Computed values

crystal, space group, case, functional, remark, "nearest-neighbour K–O distance, charge state +1 [Å]", potassium displacement from the lattice site in the +1 charge state [Å], "nearest-neighbour K–O distance, charge state -1 [Å]", potassium displacement from the lattice site in the -1 charge state [Å], "nearest-neighbour K–O distance, charge state -2 [Å]", potassium displacement from the lattice site in the -2 charge state [Å]
HfZrO4, P-1, "K on Zr's site, an ordered alloy", DFT (r2SCAN), this charge state isn't settled, 2.32, 0.93, 2.33, 0.20, 2.33, 0.20